First-principles data

Calculations on an F atom (bonded to P of the surface) of reacted ClF3 (split into Cl (on In and P), 2 × F (on In) and F (on P)) on bare (110) face of InP (coverage 0.68 per nm²) with HSE06 ΔSCF on r2SCAN+rVV10 geometries (remark: not checked against measurements; other products may be lower) yield a F 1s BE shift from the 3-atom average of F bonded to Cl in gas-phase ClF3 of -1.98 eV.
Calculations on Ba on Hf's site next to interstitial F in monoclinic HfO2 [P21/c] (charge -3, on the O site with 3 Hf at 2.04 to 2.14 Å, atom: F with 3 Hf at 2.19 to 2.59 Å, 7 O at 2.32 to 2.81 Å and 1 Ba at 2.54 Å, part of the defect) with r2SCAN ΔSCF (remark: such values missed their lab check, which had only other elements) yield a F 1s core-level binding energy shift relative to substitutional F on the O site in charge state +1 of -2.25 eV, a F 1s initial-state CLS vs. F_O (q = +1) of -2.12 eV and a final-state contribution to the F 1s core-level shift relative to F on the O site in charge state +1 of -0.13 eV.
Calculations on the (Si_Ge + F_O) complex in rutile GeO2 [P42/mnm] (charge +1, atom: F with 2 Ge at 2.01 Å, 1 Si at 2.10 Å and 5 O at 2.42 to 2.58 Å, part of the defect) with HSE06 ΔSCF on r2SCAN geometries (remark: such values missed their lab check, which had only other elements) yield a F 1s core-level binding energy shift relative to substitutional F on the O site in charge state +1 of -0.19 eV.
Calculations on an F atom (in C4F6; bonded to C; one of 6 alike) of reacted hexafluorobutadiene (turned into C4H4F6N2 (with H4N2 from the slab, on Si)) on Si(100)-(2×1), with one NH2 and one H on each dimer, and every NH2 on the same side of the row (coverage 0.85 per nm²) with r2SCAN ΔSCF on r2SCAN+rVV10 geometries (remark: not checked against measurements; other products may be lower) yield a F 1s BE shift from the 6-atom average of F bonded to C in gas-phase C4F6 of -3.43 eV, an initial-state contribution to the F 1s core-level shift relative to F bonded to C in gaseous C4F6, a mean over 6 such atoms of -1.75 eV and a final-state effect on the F 1s BE shift, referenced to F bonded to C in the gas-phase C4F6 molecule (average of 6 such atoms) of -1.68 eV.
Calculations on an F atom (in C2H6FSi; bonded to Si, and to Mo of the surface) of reacted SiMe3F (split into C2H6FSi (on Mo) and CH3 (on Mo)) on clean Mo(110) surface (coverage 0.89 per nm²) with r2SCAN ΔSCF on r2SCAN+rVV10 geometries (remark: not checked against measurements; other products may be lower) yield a core-level F 1s binding-energy shift (relative to F bonded to Si in gaseous SiMe3F, after adding the adsorbate-free surface's work function) of -1.68 eV, an initial-state part of the F 1s shift (relative to F bonded to Si in gaseous SiMe3F, after adding the adsorbate-free surface's work function) of 1.62 eV and a final-state (screening) part of the F 1s shift (relative to F bonded to Si in gaseous SiMe3F, after adding the adsorbate-free surface's work function) of -3.30 eV.
With PBEsol ΔSCF on r2SCAN+rVV10 geometries, we obtain for an F atom (in F5W; bonded to W; accepting an H bond from O; one of 5 alike) of the adsorbed product of the step O-H* + WF6 → O-WF5* + HF on α-quartz SiO2(10-10) with 7.6 vicinal OH/nm² (coverage 0.76 per nm²) (remark: not checked against measurements; the product may have lower forms) a F 1s BE shift (reference: F attached to W in WF6 vapor) of -1.30 eV.
With RPBE ΔSCF on r2SCAN+rVV10 geometries, we obtain for an F atom (in F4Mo; bonded to Mo, and to Ta of the surface; one of 4 alike) of reacted MoF6 (split into F4Mo (on Ta) and 2 × F (on Ta)) on clean Ta(110) surface (coverage 0.81 per nm²) (remark: not checked against measurements; other products may be lower) a BE(F 1s) + Φ(adsorbate-free surface) − BE(F 1s, F bonded to Mo in MoF6 gas) of -3.67 eV.
Calculations on the (P_Si + F_O) complex in ZrSiO4 [I41/amd] (charge 0, atom: F with 2 Zr at 2.08 to 2.22 Å and 2 O at 2.41 to 2.47 Å, part of the defect) with r2SCAN ΔSCF (remark: such values missed their lab check, which had only other elements) yield a F 1s core-level binding energy shift relative to substitutional F on the O site in charge state +1 of -3.29 eV, a F 1s initial-state CLS vs. F_O (q = +1) of -2.83 eV and a final-state contribution to the F 1s core-level shift relative to F on the O site in charge state +1 of -0.46 eV.